DFT results

orthorhombic strontium stannate (space group Pnma), sheared by +5.4% between the [001] and [010] axes by LDA → electron effective mass 0.38 m_0
Ti4AgAl5 (space group P4/mmm) by EAM (force field) → elastic stiffness constant C44 26.88 GPa, polycrystalline Poisson's ratio ν (Hill average) 0.360, isotropic aggregate VP 4.952 km s⁻¹, shear sound speed (polycrystalline) 2.317 km s⁻¹, Debye temperature (elastic) 300.0 K
Ti5Ta (space group P-62m), +1.2% uniaxial strain along [0001] by HSE06 → calculated VBM–CBM gap 0.00 eV
Sb3Cl14Br (space group I4/m) by PBEsol → heat of formation -0.63 eV/atom
In3Sc2P5 (space group R-3m) by r2SCAN → D_calc 4.862 g cm⁻³, average distance from each atom to its closest neighbor 2.710 Å, a-axis length 3.854 Å, c lattice constant 46.93 Å, Sc-site bond length averaged over the 6 nearest neighbours 2.696 Å
Ti2IrPtNi2Al2 (space group P-4m2) by PBEsol+DMFT → max. long-lived d moment (PM state) 0.185 μB, highest instantaneous on-site magnetic moment of the d electrons 1.563 μB, quasiparticle mass enhancement 1.308
Ti2AlC MAX phase by OFR2 → V/N 13.7 Å³/atom
AlNF (space group C2/m), in the unit cell of InNF by TASK → harmonic average of the effective mass of holes over crystal directions 0.605 m_0